PBE run on B2 AuZn [Pm-3m], +1.5% shear strain between [001] and [110] finished: lowest optical-branch frequency at the BZ center (negative for an imaginary mode) = 121.9 cm^-1
PET-MAD-S 1.6 (machine-learned potential) run on orthorhombic PbSi3C2Ge2 [Pmm2, no. 25] finished: lowest optical-branch frequency at the BZ center (negative for an imaginary mode) = 46.39 cm^-1
PBEsol run on Ca2TiSnO6 [Pmm2] finished: lowest optical-branch frequency at the BZ center (negative for an imaginary mode) = 30.24 cm^-1
rev-vdW-DF2 run on hexagonal silicon carbide (SiC) [P-6m2, no. 187], biaxial ε∥ = +3.6%, (0001) plane finished: lowest optical-branch frequency at the BZ center (negative for an imaginary mode) = 63.88 cm^-1
PET-OMat-S (machine-learned potential) run on orthorhombic TaTi2RuO8 [Pmmm, no. 47] finished: lowest optical-branch frequency at the BZ center (negative for an imaginary mode) = -179.1 cm^-1
PET-MAD-S 1.6 (machine-learned potential) run on monoclinic Ta3VO10 [Cm, no. 8] finished: lowest optical-branch frequency at the BZ center (negative for an imaginary mode) = -109.0 cm^-1
LDA run on hexagonal zirconium mononitride (ZrN) [P63/mmc, no. 194], biaxial ε∥ = -1.5%, (11-20) plane finished: lowest optical-branch frequency at the BZ center (negative for an imaginary mode) = 191.8 cm^-1
PET-MAD-S 1.6 (machine-learned potential) run on InAl2P2N [P3m1] finished: lowest optical-branch frequency at the BZ center (negative for an imaginary mode) = 71.54 cm^-1
MACE-MPA-0 (machine-learned potential) run on orthorhombic CuInSSe [Pmm2, no. 25], -1.5% uniaxial deformation along [100] finished: lowest optical-branch frequency at the BZ center (negative for an imaginary mode) = 55.08 cm^-1
PET-MAD-S 1.6 (machine-learned potential) run on monoclinic Ga4B2N3As3 [Cm, no. 8] finished: lowest optical-branch frequency at the BZ center (negative for an imaginary mode) = -70.41 cm^-1
PET-OMAD-S+D3(BJ) (machine-learned potential) run on InAlPAs [R3m], -2% biaxial strain in the (0001) plane finished: lowest optical-branch frequency at the BZ center (negative for an imaginary mode) = 55.00 cm^-1
MACE-MPA-0 (machine-learned potential) run on monoclinic Zr3GeSn2 [Cm, no. 8] finished: lowest optical-branch frequency at the BZ center (negative for an imaginary mode) = 51.18 cm^-1
PBEsol run on trigonal ordered In0.5Ga0.5Sb [P3m1, no. 156], 1.5 GPa finished: lowest optical-branch frequency at the BZ center (negative for an imaginary mode) = 27.12 cm^-1
PET-OMAD-S (machine-learned potential) run on ScGaN2 [P3m1] finished: lowest optical-branch frequency at the BZ center (negative for an imaginary mode) = 142.5 cm^-1
rigid-ion Morse (force field) run on rutile SnO2 [P42/mnm], +0.5% biaxial strain in the (001) plane finished: lowest optical-branch frequency at the BZ center (negative for an imaginary mode) = 170.8 cm^-1
EAM (force field) run on monoclinic Ti2MoCo [P2/m, no. 10] finished: lowest optical-branch frequency at the BZ center (negative for an imaginary mode) = 52.97 cm^-1